Simulation summary

## cubic Ba2BiTaO6 (Fm-3m)
DFT-PBEsol results
lattice constant a: 8.570 Å
crystallographic density Dx: 8.025 g cm⁻³
average nearest-neighbor distance ⟨dNN⟩: 2.224 Å
shortest bond length from O to its first coordination sphere: 1.981 Å
maximum first-shell bond length around oxygen: 1.981 Å